GFN1-xTB (tight binding) gives AgCuBr$_{2}$ (P3m1) (+1.5% biaxial strain in the (0001) plane) (remark: doubtful) a harmonic average of the effective mass of holes over crystal directions of 3.156 mₑ.
GGA-PBE gives ordered Ba$_{0.5}$Ca$_{0.5}$ZrO$_{3}$ (Amm2) a calculated VBM–CBM gap of 3.35 eV.
PET-OMat-S (machine-learned potential) gives 2H-AgNiO2 (P63/mmc) (remark: without LO-TO splitting) a top zone-centre optical mode of 572 cm^-1.
PBEsol+U gives a sheet of NiI$_{2}$ (remark: not the ground state) a largest local spin magnetic moment μ$_{spin}$ of 1.482 Bohr magnetons.